Calculated properties

Au14ZnIn in P4/mmm, neutral hydrogen interstitial defect, supercell size: 32 atoms, reference: pure elements; mBEEF (remark: doubtful: it includes the strain energy of another functional's geometry); formation energy: 0.79 eV
GaAlAsSb in P-4m2, neutral Sb-on-Al antisite (next to 4 As), 32-atom cell, from the pure elements; HSE06 (remark: doubtful: it includes the strain energy of another functional's geometry); formation energy: 2.86 eV